Q: What does r2SCAN+rVV10 give for the magnesium antimonide (10-11) (P-3m1)/lead bromide (001) (Pnma) interface?
A: The work of separation W_sep is 0.450 J/m^2, the smallest cross-interface atomic separation is 2.55 Å and the interface dipole is 0.0642 eV.